| Formula | System | Method | Remark | Activation barrier (from the adsorbed state) [eV] | Transition-state energy (relative to the separated reactants) [eV] | Reverse barrier (from the adsorbed products) [eV] | Overall barrier (largest rise from any state to a later one, desorption included) [eV] |
|---|---|---|---|---|---|---|---|
| dimerized Si(100)-(2×1) with one terminal Si-F bond per dimer atom | etch step (*Si)2(*SiF)Si• + NF3(g) → (*Si)2(*SiF)SiF + NF2(g) (the dangling bond taking F from NF3), 1.18 nm² supercell | HSE06-D3(BJ)//r²SCAN+rVV10 with a CCSD(T) cluster correction | this method missed its lab check on barriers; semilocal DFT tends to lower or remove radicals' barriers | 0.44 | 0.31 | 3.65 | 0.44 |